Calculated properties

At the r²SCAN level, NaNiSbO₄ (Imma) shows a maximum magnetic moment on an individual atom of 1.65 μB, a saturation magnetization of 0.00 T and a magnetic energy difference ΔE = E_other − EFM (lowest-energy other order) of -7 meV per magnetic atom.

According to r²SCAN, La₃CuGe₃ (Imm2) has a maximum magnetic moment on an individual atom of 0.20 μB, a saturation magnetization of 0.00 T, a Fermi-level spin polarization magnitude of 0.00 % and a magnetic energy difference ΔE = E_other − EFM (lowest-energy other order) of -4 meV per magnetic atom.

According to r²SCAN, CoZn₃ (I4/mmm) has a maximum magnetic moment on an individual atom of 1.28 μB, a saturation magnetization of 0.24 T, a Fermi-level spin polarization magnitude of 53 % and a magnetic energy difference ΔE = E_other − EFM (lowest-energy other order) of 10 meV per magnetic atom.

At the r²SCAN level, MnAl3 (Pnma) shows a maximum magnetic moment on an individual atom of 2.83 μB, a saturation magnetization of 0.00 T, a Fermi-level spin polarization magnitude of 0.00 % and a magnetic energy difference ΔE = E_other − EFM (lowest-energy other order) of -110 meV per magnetic atom.

According to r²SCAN, Mn₄FeGa (C2/m) has a maximum magnetic moment on an individual atom of 3.43 μB, a saturation magnetization of 0.00 T, a Fermi-level spin polarization magnitude of 0.00 % and a magnetic energy difference ΔE = E_other − EFM (lowest-energy other order) of -170 meV per magnetic atom.

According to r²SCAN, Mn₅Co₆Ga (Cmmm) has a maximum magnetic moment on an individual atom of 3.02 μB, a saturation magnetization of 1.704 T, a Fermi-level spin polarization magnitude of 84 % and a magnetic energy difference ΔE = E_other − EFM (lowest-energy other order) of 32 meV per magnetic atom.

According to r²SCAN, Fe₅Ni₆Ge (Immm) has a maximum magnetic moment on an individual atom of 3.03 μB, a saturation magnetization of 1.545 T, a Fermi-level spin polarization magnitude of 42 % and a magnetic energy difference ΔE = E_other − EFM (lowest-energy other order) of 45 meV per magnetic atom.

At the r²SCAN level, YNiOs (Imma) (remark: the magnetic order is undecided) shows a maximum magnetic moment on an individual atom of 0.20 μB, a saturation magnetization of 0.05 T, a Fermi-level spin polarization magnitude of 14 % and a magnetic energy difference ΔE = E_other − EFM (lowest-energy other order) of 1 meV per magnetic atom.